First-principles data

Compound & Symmetry & Case & Theory & Remark & Result \\
\hline
cubic C & Fd-3m, cubic & Au at a substitutional site, M_tot = 2 μ_B at q = -1, M_tot = 1 μ_B at q = -2 & r²SCAN + one-dimensional multiphonon theory with HSE06 coupling & the carrier changes its orbital on the way; from an extrapolated curve; other routes probably dominate; such values missed their lab check badly, and real capture can be far faster & σn(T = 300 K) for direct multiphonon capture of an electron at a defect of charge -1 1.4e-19 cm² \\
a-In-Ga-O (cation ratio In:Ga = 1:2) & - & Ga atom (bonded to 4 O; to 5 O without the defect; 3.25 Å from the defect) at an O vacancy (charge 0; the missing O was bonded to 1 In and 3 Ga; nearest metals Ga at 1.6 Å, Ga at 1.7 Å, Ga at 2.3 Å, In at 2.7 Å and Ga at 3.2 Å) & r2SCAN & not checked against measurements; a learned potential made the glass; with the core hole its sign may differ & ΔEB(Ga 1s, initial state) with respect to the pristine-film Ga average -0.06 eV; Ga 1s binding energy shift in the initial-state approximation, relative to the same atom without the defect -0.12 eV \\